Computed values

Compound	Case	Functional	Remark	Shift of the local bands in cation layer 7 caused by the defect, measured from the Fermi energy [eV]	Shift of the local bands in cation layer 8 caused by the defect, measured from the Fermi energy [eV]
MFM capacitor at V = 0 (film: Pca21 Hf<sub>0.5</sub>Zr<sub>0.5</sub>O<sub>2</sub> (001), both electrodes: TiN (111) with Ti termination)	8 cation planes thick, ordered alloy, rock-salt TiN strained to fit the film, abrupt single-domain model, polarization counted from cubic fluorite, polarized from bottom to top, with one O vacancy between cation planes 2 and 3 from the bottom, on a site that is fourfold in the bulk, one per 79 Å², neutral cell, planes counted from the interface that the polarization points away from	r2SCAN+rVV10	not checked against measurements; the film became distorted at an interface	-0.01	0.00